Relaxed structures from a DFT study of the Σ99 (771)[1-10] symmetric tilt grain boundary in rock-salt MgO

They can include metastable forms and reference structures, such as a clean host or a free molecule. Learned potentials proposed many of the starting structures, and made any amorphous part.

One form of the boundary (70 Mg and 70 O atoms), relaxed in r2SCAN:
140
Lattice="2.9725 0 0 -1.4863 14.7881 0 0 -2.9875 29.5748" pbc="T T T"
Mg -0.743 7.394 0
O -0.743 9.485 0.211
Mg -0.743 11.577 0.422
O -0.743 13.668 0.634
Mg 0.743 0.971 0.845
O 0.743 3.062 1.056
Mg 0.743 5.153 1.267
O 0.743 7.245 1.479
Mg 0.743 9.336 1.69
O 0.743 11.427 1.901
Mg 0.743 13.518 2.112
O 2.229 0.822 2.324
Mg 2.229 2.913 2.535
O 2.229 5.004 2.746
Mg -0.743 7.095 2.957
O -0.743 9.187 3.169
Mg -0.743 11.278 3.38
O -0.743 13.369 3.591
Mg 0.743 0.672 3.802
O 0.743 2.763 4.014
Mg 0.743 4.855 4.225
O 0.743 6.946 4.436
Mg 0.743 9.037 4.647
O 0.743 11.128 4.859
Mg 0.743 13.22 5.07
O 2.229 0.523 5.281
Mg 2.229 2.614 5.492
O 2.229 4.705 5.704
Mg -0.743 6.797 5.915
O -0.743 8.888 6.126
Mg -0.743 10.979 6.337
O -0.743 13.07 6.549
Mg 0.743 0.373 6.76
O 0.743 2.465 6.971
Mg 0.743 4.556 7.182
O 0.743 6.647 7.394
Mg 0.743 8.738 7.605
O 0.743 10.83 7.816
Mg 0.743 12.921 8.027
O 2.229 0.224 8.239
Mg 2.229 2.315 8.45
O 2.229 4.407 8.661
Mg -0.743 6.498 8.872
O -0.743 8.589 9.084
Mg -0.743 10.68 9.295
O -0.743 12.772 9.506
Mg 0.743 0.075 9.717
O 0.743 2.166 9.929
Mg 0.743 4.257 10.14
O 0.743 6.348 10.351
Mg 0.743 8.44 10.562
O 0.743 10.531 10.774
Mg 0.743 12.622 10.985
O 2.229 -0.075 11.196
Mg 2.229 2.017 11.407
O 2.229 4.108 11.619
Mg -0.743 6.199 11.83
O -0.743 8.29 12.041
Mg -0.743 10.382 12.252
O -0.743 12.473 12.464
Mg 0.743 -0.224 12.675
O 0.743 1.867 12.886
Mg 0.743 3.958 13.097
O 0.743 6.05 13.309
Mg 0.743 8.141 13.52
O 0.743 10.232 13.731
Mg 0.743 12.323 13.942
O 2.229 -0.373 14.154
Mg 2.229 1.718 14.365
O 2.229 3.809 14.576
Mg -0.743 5.9 14.787
O -0.743 7.992 14.999
Mg -0.743 10.083 15.21
O -0.743 12.174 15.421
Mg 0.743 -0.523 15.632
O 0.743 1.568 15.844
Mg 0.743 3.66 16.055
O 0.743 5.751 16.266
Mg 0.743 7.842 16.477
O 0.743 9.933 16.689
Mg 0.743 12.025 16.9
O 2.229 -0.672 17.111
Mg 2.229 1.419 17.322
O 2.229 3.51 17.534
Mg -0.743 5.602 17.745
O -0.743 7.693 17.956
Mg -0.743 9.784 18.167
O -0.743 11.875 18.379
Mg 0.743 -0.822 18.59
O 0.743 1.27 18.801
Mg 0.743 3.361 19.012
O 0.743 5.452 19.224
Mg 0.743 7.543 19.435
O 0.743 9.635 19.646
Mg 0.743 11.726 19.857
O 2.229 -0.971 20.069
Mg 2.229 1.12 20.28
O 2.229 3.212 20.491
Mg -0.743 5.303 20.702
O -0.743 7.394 20.914
Mg -0.743 9.485 21.125
O -0.743 11.577 21.336
Mg 0.743 -1.12 21.547
O 0.743 0.971 21.759
Mg 0.743 3.062 21.97
O 0.743 5.153 22.181
Mg 0.743 7.245 22.392
O 0.743 9.336 22.604
Mg 0.743 11.427 22.815
O 2.229 -1.27 23.026
Mg 2.229 0.822 23.237
O 2.229 2.913 23.449
Mg -0.743 5.004 23.66
O -0.743 7.095 23.871
Mg -0.743 9.187 24.082
O -0.743 11.278 24.294
Mg 0.743 -1.419 24.505
O 0.743 0.672 24.716
Mg 0.743 2.763 24.927
O 0.743 4.855 25.139
Mg 0.743 6.946 25.35
O 0.743 9.037 25.561
Mg 0.743 11.128 25.772
O 2.229 -1.568 25.984
Mg 2.229 0.523 26.195
O 2.229 2.614 26.406
Mg -0.743 4.705 26.617
O -0.743 6.797 26.829
Mg -0.743 8.888 27.04
O -0.743 10.979 27.251
Mg 0.743 -1.718 27.462
O 0.743 0.373 27.674
Mg 0.743 2.465 27.885
O 0.743 4.556 28.096
Mg 0.743 6.647 28.307
O 0.743 8.738 28.519
Mg 0.743 10.83 28.73
O 2.229 -1.867 28.941
Mg 2.229 0.224 29.152
O 2.229 2.315 29.364

One form of the boundary (70 Mg and 70 O atoms), relaxed in r2SCAN:
140
Lattice="2.9725 0 0 -1.4863 14.7881 0 0 -6.514 29.6605" pbc="T T T"
O -0.743 7.394 0
O 0.743 9.755 0.582
Mg 0.743 11.734 0.594
O 0.743 13.76 0.701
Mg 2.229 1.025 0.843
O 2.229 3.096 0.969
Mg 2.229 5.186 1.008
Mg 0.743 7.883 1.125
Mg -0.743 9.799 2.198
O -0.743 11.748 2.169
Mg -0.743 13.746 2.255
O 0.743 1.004 2.377
O -0.743 7.839 2.38
Mg 0.743 3.097 2.508
O 0.743 5.222 2.634
Mg 0.743 7.51 3.586
O 0.743 9.672 3.653
Mg 0.743 11.676 3.716
O 0.743 13.691 3.795
Mg 2.229 0.949 3.913
O 2.229 3.025 4.059
Mg 2.229 5.094 4.258
O -0.743 7.217 4.897
Mg -0.743 9.459 5.054
O -0.743 11.539 5.201
Mg -0.743 13.586 5.315
O 0.743 0.851 5.442
Mg 0.743 2.909 5.611
O 0.743 4.963 5.827
Mg 0.743 7.065 6.275
O 0.743 9.237 6.478
Mg 0.743 11.366 6.655
O 2.229 -1.341 6.81
Mg 2.229 0.72 6.963
O 2.229 2.774 7.14
Mg 2.229 4.829 7.355
O -0.743 6.93 7.701
Mg -0.743 9.072 7.919
O -0.743 11.189 8.115
Mg 0.743 -1.501 8.29
O 0.743 0.573 8.466
Mg 0.743 2.637 8.654
O 0.743 4.704 8.868
Mg 0.743 6.792 9.151
O 0.743 8.912 9.373
Mg 0.743 11.027 9.577
O 2.229 -1.664 9.769
Mg 2.229 0.421 9.957
O 2.229 2.494 10.154
Mg 2.229 4.565 10.367
O -0.743 6.655 10.616
Mg -0.743 8.762 10.837
O -0.743 10.867 11.045
Mg 0.743 -1.821 11.244
O 0.743 0.266 11.443
Mg 0.743 2.347 11.645
O 0.743 4.427 11.858
Mg 0.743 6.512 12.09
O 0.743 8.611 12.306
Mg 0.743 10.713 12.516
O 2.229 -1.978 12.721
Mg 2.229 0.114 12.924
O 2.229 2.199 13.131
Mg 2.229 4.282 13.345
O -0.743 6.369 13.567
Mg -0.743 8.462 13.781
O -0.743 10.559 13.99
Mg 0.743 -2.132 14.196
O 0.743 -0.038 14.403
Mg 0.743 2.052 14.613
O 0.743 4.137 14.83
Mg 0.743 6.222 15.047
O 0.743 8.312 15.257
Mg 0.743 10.406 15.465
O 2.229 -2.285 15.671
Mg 2.229 -0.188 15.879
O 2.229 1.905 16.094
Mg -0.743 3.992 16.315
O -0.743 6.075 16.529
Mg -0.743 8.16 16.737
O -0.743 10.253 16.94
Mg 0.743 -2.439 17.144
O 0.743 -0.337 17.354
Mg 0.743 1.762 17.571
O 0.743 3.847 17.802
Mg 0.743 5.927 18.016
O 0.743 8.008 18.218
Mg 0.743 10.096 18.416
O 2.229 -2.593 18.616
Mg 2.229 -0.487 18.823
O 2.229 1.619 19.045
Mg -0.743 3.709 19.294
O -0.743 5.78 19.506
Mg -0.743 7.854 19.704
O -0.743 9.938 19.892
Mg 0.743 -2.753 20.083
O 0.743 -0.637 20.287
Mg 0.743 1.482 20.509
O 0.743 3.57 20.793
Mg 0.743 5.637 21.007
O 0.743 7.701 21.195
Mg 0.743 9.775 21.37
O 2.229 -2.915 21.546
Mg 2.229 -0.798 21.741
O 2.229 1.344 21.96
Mg -0.743 3.445 22.305
O -0.743 5.5 22.52
Mg -0.743 7.555 22.697
O -0.743 9.615 22.851
Mg 0.743 -3.092 23.005
O 0.743 -0.963 23.182
Mg 0.743 1.209 23.385
O 0.743 3.311 23.834
Mg 0.743 5.365 24.05
O 0.743 7.423 24.218
Mg 2.229 -5.312 24.346
O 2.229 -3.265 24.46
Mg 2.229 -1.184 24.607
O 2.229 1.057 24.763
Mg -0.743 3.18 25.403
O -0.743 5.249 25.601
Mg -0.743 7.325 25.748
O 0.743 -5.417 25.866
Mg 0.743 -3.402 25.945
O 0.743 -1.398 26.007
Mg 0.743 0.764 26.074
O 0.743 3.052 27.026
Mg 0.743 5.177 27.153
O 2.229 0.436 27.28
O 0.743 7.27 27.283
Mg 2.229 -5.472 27.405
O 2.229 -3.474 27.491
Mg 2.229 -1.525 27.463
Mg 0.743 0.391 28.535
Mg -0.743 3.088 28.652
O -0.743 5.178 28.692
Mg -0.743 7.25 28.818
O 0.743 -5.486 28.959
Mg 0.743 -3.46 29.067
O 0.743 -1.481 29.079

One form of the boundary (73 Mg and 73 O atoms), relaxed in r2SCAN:
146
Lattice="2.9725 0 0 -1.4863 14.7881 0 0 3.4567 30.976" pbc="T T T"
O 1.486 0 0
Mg 0 12.746 0.101
O 0 10.682 0.243
Mg 0 8.569 0.541
O 0 6.36 0.863
Mg 0 4.236 1.268
O 0 2.193 1.432
Mg 1.486 14.938 1.534
O 1.486 12.892 1.616
Mg 1.486 10.832 1.723
O 1.486 8.711 1.941
Mg 1.486 6.491 2.258
O 1.486 4.388 2.826
Mg 1.486 2.337 2.989
Mg 0 13.016 3.127
O 0 15.07 3.077
O 0 10.963 3.19
Mg 0 8.894 3.326
O 0 6.699 3.597
Mg 0 4.497 4.476
O 0 2.447 4.576
O 1.486 13.098 4.642
Mg 1.486 15.16 4.621
O 1.486 9.033 4.719
Mg 1.486 11.056 4.665
Mg 1.486 7.018 4.877
O 0 7.091 6.139
O 0 11.08 6.149
Mg 1.486 2.494 6.189
O 1.486 4.557 6.214
Mg 0 9.067 6.155
Mg 0 13.121 6.154
O 0 15.19 6.167
Mg 1.486 6.92 7.395
O 1.486 8.981 7.581
Mg 1.486 11.025 7.625
O 1.486 13.08 7.663
Mg 1.486 15.147 7.711
O 0 2.427 7.794
Mg 0 4.472 7.94
O 0 6.597 8.698
Mg 0 8.811 8.963
O 0 10.908 9.084
Mg 0 12.983 9.162
O 0 15.047 9.249
Mg 1.486 2.313 9.379
O 1.486 4.346 9.578
Mg 1.486 6.419 10.077
O 1.486 8.603 10.355
Mg 1.486 10.753 10.523
O 1.486 12.846 10.65
Mg 1.486 14.913 10.778
O 0 2.169 10.934
Mg 0 4.203 11.138
O 0 6.291 11.508
Mg 0 8.438 11.772
O 0 10.58 11.965
Mg 0 12.692 12.128
O 0 14.761 12.29
Mg 1.486 2.026 12.465
O 1.486 4.077 12.671
Mg 1.486 6.151 12.961
O 1.486 8.283 13.208
Mg 1.486 10.421 13.413
O 1.486 12.528 13.603
Mg 1.486 14.61 13.792
O 0 1.878 13.981
Mg 0 3.933 14.182
O 0 6.017 14.427
Mg 0 8.132 14.656
O 0 10.262 14.867
Mg 0 12.379 15.076
O 0 14.455 15.292
Mg 1.486 1.728 15.488
O 1.486 3.79 15.684
Mg 1.486 5.866 15.9
O 1.486 7.982 16.109
Mg 1.486 10.113 16.32
O 1.486 12.227 16.549
Mg 1.486 14.312 16.794
O 1.486 16.367 16.995
Mg 0 3.635 17.184
O 0 5.716 17.373
Mg 0 7.824 17.563
O 0 9.962 17.768
Mg 0 12.094 18.015
O 0 14.168 18.305
Mg 0 16.219 18.511
O 1.486 3.483 18.686
Mg 1.486 5.553 18.848
O 1.486 7.665 19.011
Mg 1.486 9.807 19.204
O 1.486 11.954 19.468
Mg 1.486 14.041 19.838
O 1.486 16.076 20.042
Mg 0 3.331 20.198
O 0 5.399 20.326
Mg 0 7.491 20.453
O 0 9.641 20.621
Mg 0 11.825 20.899
O 0 13.899 21.398
Mg 0 15.932 21.597
O 1.486 3.198 21.727
Mg 1.486 5.262 21.814
O 1.486 7.337 21.892
Mg 1.486 9.433 22.013
O 1.486 11.648 22.278
Mg 1.486 13.773 23.036
O 1.486 15.817 23.182
Mg 0 3.097 23.265
O 0 5.165 23.313
Mg 0 7.219 23.351
O 0 9.264 23.395
Mg 0 11.325 23.581
O 1.486 3.055 24.809
Mg 1.486 5.124 24.822
O 1.486 7.165 24.827
Mg 1.486 9.178 24.821
O 1.486 11.154 24.837
O 0 13.688 24.762
Mg 0 15.751 24.787
Mg 0 11.227 26.099
O 0 5.147 26.334
Mg 0 7.188 26.311
O 0 9.212 26.257
Mg 0 3.084 26.354
O 1.486 15.798 26.4
Mg 1.486 13.748 26.5
O 1.486 11.546 27.379
Mg 1.486 9.351 27.65
Mg 1.486 5.229 27.849
O 1.486 7.282 27.786
O 1.486 3.175 27.899
Mg 0 15.907 27.987
O 0 13.856 28.15
Mg 0 11.754 28.718
O 0 9.534 29.035
Mg 0 7.413 29.253
Mg 0 3.307 29.442
O 0 5.353 29.36
O 1.486 16.052 29.544
Mg 1.486 14.009 29.708
O 1.486 11.885 30.113
Mg 1.486 9.676 30.435
O 1.486 7.563 30.733
Mg 1.486 5.499 30.875

One form of the boundary (71 Mg and 71 O atoms), relaxed in r2SCAN:
142
Lattice="2.9725 0 0 -1.4863 14.7881 0 0 4.5749 30.7049" pbc="T T T"
O 1.486 0 0
Mg 0 12.711 0.176
O 0 10.622 0.384
Mg 0 8.519 0.605
O 0 6.41 0.855
Mg 0 4.307 1.108
O 0 2.233 1.31
Mg 1.486 14.956 1.495
O 1.486 12.866 1.67
Mg 1.486 10.769 1.843
O 1.486 8.655 2.064
Mg 1.486 6.529 2.316
O 1.486 4.457 2.578
Mg 1.486 2.401 2.826
O 0 15.116 2.994
Mg 0 13.035 3.141
O 0 10.904 3.315
Mg 0 8.783 3.502
O 0 6.694 3.782
Mg 0 4.59 4.128
O 0 2.539 4.347
Mg 1.486 15.3 4.493
O 1.486 13.2 4.618
Mg 1.486 11.049 4.752
O 1.486 8.875 4.959
Mg 1.486 6.789 5.2
O 1.486 4.764 5.521
Mg 1.486 2.788 5.918
O 0 15.428 6.037
Mg 0 13.337 6.059
O 0 11.246 6.164
Mg 0 8.921 6.378
O 0 6.815 6.846
Mg 1.486 5.517 7.375
Mg 1.486 11.348 7.532
Mg 1.486 15.526 7.513
O 0 2.825 7.562
O 1.486 13.413 7.581
O 1.486 9.318 7.681
Mg 0 9.411 8.931
Mg 1.486 2.864 9.019
Mg 0 13.448 9.019
O 0 11.376 9.067
O 0 15.513 9.094
O 1.486 5.14 9.425
Mg 1.486 7.007 10.049
O 1.486 9.023 10.287
Mg 1.486 11.334 10.45
O 1.486 13.37 10.555
Mg 1.486 15.473 10.563
O 0 2.756 10.706
Mg 0 4.757 10.894
O 0 6.869 11.341
Mg 0 8.993 11.713
O 0 11.094 11.87
Mg 0 13.283 11.995
O 0 15.337 12.138
Mg 1.486 2.597 12.252
O 1.486 4.648 12.495
Mg 1.486 6.677 12.848
O 1.486 8.817 13.105
Mg 1.486 10.994 13.305
O 1.486 13.095 13.478
Mg 1.486 15.199 13.635
O 0 2.445 13.822
Mg 0 4.466 14.021
O 0 6.56 14.28
Mg 0 8.677 14.538
O 0 10.828 14.738
Mg 0 12.972 14.94
O 0 15.025 15.162
Mg 1.486 2.287 15.352
O 1.486 4.338 15.543
Mg 1.486 6.391 15.765
O 1.486 8.535 15.967
Mg 1.486 10.686 16.167
O 1.486 12.803 16.424
Mg 1.486 14.897 16.683
O 1.486 16.918 16.883
Mg 0 4.164 17.07
O 0 6.268 17.227
Mg 0 8.369 17.4
O 0 10.546 17.599
Mg 0 12.686 17.857
O 0 14.715 18.21
Mg 0 16.766 18.453
O 1.486 4.026 18.567
Mg 1.486 6.08 18.71
O 1.486 8.269 18.835
Mg 1.486 10.37 18.992
O 1.486 12.494 19.364
Mg 1.486 14.606 19.811
O 1.486 16.607 19.999
Mg 0 3.89 20.142
O 0 5.993 20.15
Mg 0 8.029 20.255
O 0 10.34 20.418
Mg 0 12.356 20.655
O 0 14.223 21.28
O 1.486 3.85 21.611
O 1.486 7.987 21.638
Mg 1.486 5.915 21.685
Mg 0 16.499 21.686
Mg 1.486 9.952 21.774
O 0 10.045 23.024
O 0 5.95 23.124
O 1.486 16.538 23.142
Mg 0 3.837 23.192
Mg 0 8.015 23.173
Mg 0 13.846 23.33
O 1.486 12.548 23.859
Mg 1.486 10.442 24.327
O 1.486 8.117 24.541
Mg 1.486 6.026 24.646
O 1.486 3.935 24.668
Mg 0 16.575 24.787
O 0 14.599 25.184
Mg 0 12.574 25.505
O 0 10.488 25.746
Mg 0 8.314 25.953
O 0 6.163 26.087
Mg 0 4.063 26.212
O 1.486 16.824 26.358
Mg 1.486 14.773 26.577
O 1.486 12.669 26.923
Mg 1.486 10.58 27.203
O 1.486 8.459 27.39
Mg 1.486 6.328 27.564
O 1.486 4.247 27.711
Mg 0 16.962 27.879
O 0 14.906 28.127
Mg 0 12.834 28.388
O 0 10.708 28.641
Mg 0 8.594 28.862
O 0 6.497 29.035
Mg 0 4.407 29.21
O 1.486 17.13 29.395
Mg 1.486 15.056 29.597
O 1.486 12.953 29.85
Mg 1.486 10.844 30.1
O 1.486 8.741 30.321
Mg 1.486 6.652 30.529

One form of the boundary (71 Mg and 71 O atoms), relaxed in r2SCAN:
142
Lattice="2.9725 0 0 -1.4863 14.7881 0 -0.0003 -0.3386 30.4029" pbc="T T T"
O 0 0 0
Mg 1.485 12.671 0.31
O 1.484 10.572 0.51
Mg 1.485 8.506 0.67
O 1.487 6.448 0.821
Mg 1.488 4.364 0.981
O 1.488 2.261 1.154
Mg 1.489 0.121 1.447
O -0.001 12.788 1.8
Mg -0.004 10.729 1.984
O -0.005 8.666 2.19
Mg 0.001 6.603 2.315
O 0.002 4.544 2.436
Mg 0.002 2.41 2.608
O 0.006 0.245 2.862
Mg 1.5 12.94 3.347
O 1.461 10.84 3.532
Mg 1.478 8.795 3.694
O 1.492 6.769 3.832
Mg 1.489 4.683 3.905
O 1.487 2.612 4
Mg 1.488 0.381 4.281
O 0.061 13.018 4.839
Mg -0.087 10.995 4.964
Mg 0.014 6.868 5.348
O 0.032 8.98 5.298
Mg -0.002 2.745 5.41
O 0.005 4.814 5.376
O -0.008 0.71 5.556
Mg 1.47 0.864 6.851
O 1.484 2.836 6.857
Mg 1.492 4.839 6.859
O 1.505 6.93 6.862
Mg 1.542 9.036 6.865
O -1.117 11.256 6.87
Mg 0.513 12.752 6.874
O -0.009 0.682 8.147
Mg -0.002 2.732 8.299
O 0.005 4.808 8.34
Mg 0.014 6.863 8.375
O 0.033 8.977 8.434
Mg -0.087 10.986 8.775
O 0.061 13.005 8.908
Mg 1.487 0.346 9.427
O 1.486 2.591 9.704
Mg 1.489 4.67 9.807
O 1.492 6.762 9.889
Mg 1.478 8.789 10.037
O 1.461 10.831 10.21
Mg 1.5 12.922 10.399
O 0.006 0.217 10.856
Mg 0.002 2.38 11.091
O 0.002 4.526 11.269
Mg 0 6.592 11.402
O -0.005 8.661 11.541
Mg -0.004 10.719 11.76
O 0 12.771 11.953
Mg 1.489 0.087 12.278
O 1.488 2.223 12.539
Mg 1.487 4.341 12.719
O 1.486 6.439 12.887
Mg 1.484 8.502 13.059
O 1.484 10.568 13.241
Mg 1.486 12.653 13.451
O 0.001 -0.041 13.74
Mg 0.001 2.075 13.989
O 0.001 4.182 14.192
Mg 0 6.267 14.37
O -0.001 8.346 14.546
Mg -0.001 10.426 14.739
O -0.001 12.513 14.939
Mg 1.486 -0.169 15.201
O 1.487 1.936 15.464
Mg 1.487 4.023 15.664
O 1.487 6.104 15.857
Mg 1.486 8.183 16.033
O 1.485 10.268 16.211
Mg 1.485 12.375 16.414
O 1.485 14.49 16.663
Mg 0 1.797 16.952
O 0.001 3.881 17.162
Mg 0.001 5.948 17.343
O 0 8.01 17.516
Mg -0.001 10.109 17.684
O -0.002 12.226 17.864
Mg -0.003 14.362 18.125
O 1.486 1.679 18.45
Mg 1.49 3.73 18.642
O 1.491 5.789 18.862
Mg 1.486 7.857 19.001
O 1.484 9.923 19.134
Mg 1.484 12.07 19.312
O 1.48 14.233 19.547
Mg -0.014 1.527 20.004
O 0.025 3.619 20.193
Mg 0.008 5.661 20.366
O -0.006 7.687 20.514
Mg -0.003 9.78 20.596
O 0 11.859 20.699
Mg -0.002 14.104 20.976
O 1.425 1.445 21.495
Mg 1.573 3.463 21.628
O 1.453 5.473 21.969
Mg 1.472 7.586 22.028
O 1.481 9.642 22.063
Mg 1.488 11.718 22.104
O 1.495 13.768 22.256
Mg 0.973 1.697 23.529
O 2.603 3.193 23.533
Mg -0.056 5.413 23.538
O -0.019 7.519 23.541
Mg -0.007 9.61 23.544
O 0.002 11.614 23.546
Mg 0.016 13.585 23.552
O 1.494 13.739 24.847
O 1.481 9.635 25.027
Mg 1.488 11.704 24.993
O 1.453 5.469 25.105
Mg 1.472 7.582 25.054
Mg 1.573 3.455 25.438
O 1.425 1.431 25.564
Mg -0.002 14.068 26.122
O -0.001 11.837 26.403
Mg -0.004 9.767 26.498
O -0.006 7.68 26.571
Mg 0.008 5.654 26.709
O 0.025 3.61 26.871
Mg -0.014 1.51 27.055
O 1.48 14.205 27.541
Mg 1.484 12.04 27.794
O 1.484 9.905 27.967
Mg 1.485 7.847 28.088
O 1.491 5.784 28.213
Mg 1.49 3.721 28.419
O 1.486 1.661 28.603
Mg -0.003 14.329 28.956
O -0.002 12.189 29.249
Mg -0.002 10.086 29.421
O -0.001 8.001 29.582
Mg 0.001 5.943 29.733
O 0.002 3.878 29.893
Mg 0.001 1.779 30.093
